Calculated properties

| crystal | system | method | vibrational zero-point energy [eV] |
|---|---|---|---|
| gaseous CrMe2⁻ | sextet, anion of: dimethylchromium | ωB97X-D3(BJ) | 1.782 |